DFT results

* low-density non-crystalline InGaZnO4 (mass density 5.53 g/cm³), O atom (bonded to 1 In, 1 Ga and 2 Zn at 1.84 to 2.18 Å), defect-free, quenched sample 6: HSE06 on r²SCAN geometries (remark: such values missed their lab check; a learned potential made the glass) nuclear quadrupole coupling constant C_Q of ¹⁷O -3.32 MHz
* In-Ga-Zn oxide (amorphous, 1:2:1 metal atomic ratio), O atom (bonded to 1 In and 2 Ga; 3.52 Å from the defect) at interstitial H (charge +1; as a hydroxyl; nearest metals Zn at 2.5 Å, Zn at 2.5 Å, Zn at 2.5 Å, Ga at 3.2 Å and Ga at 3.2 Å): LAK on r²SCAN geometries (remark: such values missed their lab check; a learned potential made the glass) nuclear quadrupole coupling constant C_Q of ¹⁷O 5.49 MHz